DFT results

DFT (PBEsol) gives Co4Fe5Si3 [Imm2, orthorhombic] a ΔHf of -0.4 eV/atom.
BEEF-vdW predicts that CoMn3 [P4/nmm, tetragonal] (remark: doubtful: it includes the strain energy of another functional's geometry) has a ΔHf of 0.1 eV/atom.
MACE-MPA-0 (machine-learned potential) predicts that Rb5AgO2Se [P4/mmm] has a ΔHf of -1.0 eV/atom.
DFT (PBEsol) gives RbNaAg2Se2 [C2/m] a ΔHf of -0.5 eV/atom.
DFT (PBEsol) gives P2ScZr [R-3m, rhombohedral] a ΔHf of -1.5 eV/atom.
r2SCAN meta-GGA predicts that ZrHfCu [I4mm] has a ΔHf of -0.1 eV/atom.
revTPSS gives CdPb3S4 [P4/mmm, tetragonal] a ΔHf of -0.5 eV/atom.
DFT-LDA predicts that CuNbPtW [Pmm2, orthorhombic] has a ΔHf of -0.1 eV/atom.
r2SCAN meta-GGA gives AgCo2Sn4 [R-3m, rhombohedral] a ΔHf of 0.1 eV/atom.
DFT (PBEsol) gives Se4SiZr [I41/amd, tetragonal] a ΔHf of -0.8 eV/atom.
PET-MAD-S 1.6 (machine-learned potential) predicts that Ag5MgSr [I-4m2, tetragonal] has a ΔHf of -0.2 eV/atom.
PET-OMat-S (machine-learned potential) predicts that Cd3Te4Zn [Pm-3m, cubic] has a ΔHf of -0.2 eV/atom.